crystal; space group; case; functional; remark; result
Fe7GaAl4; P-3m1, no. 164; (10-10) slab, 10.5 Å thick; DFT-r2SCAN; -; "average DOS within approximately ±0.2 eV of the Fermi level 0.556 states/eV per atom; degree of spin polarisation around E_F -27.52 %; maximum atom-resolved spin moment 2.861 μ_B"
Sr2PtSn6; P-3m1, no. 164; (0001) slab, 18.0 Å thick; DFT-r2SCAN; doubtful: the cells may differ in a second way, such as a distortion that only some of them made, so their differences needn't come from the stated change; average DOS within approximately ±0.2 eV of the Fermi level 0.572 states/eV per atom
Mg6Pt5Ag; -; film, in (001) orientation,, ~14 Å thick ({101} of the parent tetragonal lattice); DFT-r2SCAN; -; average DOS within approximately ±0.2 eV of the Fermi level 0.269 states/eV per atom
Pd2AuZn; Fm-3m, no. 225; (110) slab, 4.4 Å thick; DFT-r2SCAN; -; average DOS within approximately ±0.2 eV of the Fermi level 0.287 states/eV per atom
Pb2CGe; R3m, no. 160; -; PBEsol+D3(BJ); -; "average DOS within approximately ±0.2 eV of the Fermi level 0.246 states/eV per atom; average Fermi velocity 5.602 10⁵ m/s"
Sc2NO; C2/c, no. 15; (001) slab, 11.1 Å thick; r2SCAN+rVV10; -; average DOS within approximately ±0.2 eV of the Fermi level 0.332 states/eV per atom
HfAg; -; film, in (001) orientation,, ca. 13 Å thick, outermost hafnium exchanged for zirconium; DFT-HSE06; -; average DOS within approximately ±0.2 eV of the Fermi level 0.803 states/eV per atom
Sr3In4Ga2; C2/m, no. 12; (010) slab, 7.3 Å thick; DFT-HSE06; -; average DOS within approximately ±0.2 eV of the Fermi level 0.539 states/eV per atom
NpFe2Ge2; I4/mmm; (100) surface, 4.0 Å film; r2SCAN+SOC; doubtful; "average DOS within approximately ±0.2 eV of the Fermi level 0.667 states/eV per atom; maximum atom-resolved spin moment 2.480 μ_B; largest single-atom μ_orb (magnitude) 0.423 μ_B"
Ta3MoSi2; Fmm2, no. 42; (110) slab, 4.3 Å thick; vdW-DF3-opt2; -; average DOS within approximately ±0.2 eV of the Fermi level 0.729 states/eV per atom
YbH2O2Cl; P21/m; (010) surface, 3.5 Å film; DFT-r2SCAN; doubtful: the average over energy may be far from the value at the Fermi level itself, and can even change the other way; average DOS within approximately ±0.2 eV of the Fermi level 1.860 states/eV per atom
Ta5Co; C2/m, no. 12; (100) slab, 4.8 Å thick; PBEsol+SOC; -; "average DOS within approximately ±0.2 eV of the Fermi level 1.068 states/eV per atom; maximum atom-resolved spin moment 0.979 μ_B; largest single-atom μ_orb (magnitude) 0.071 μ_B"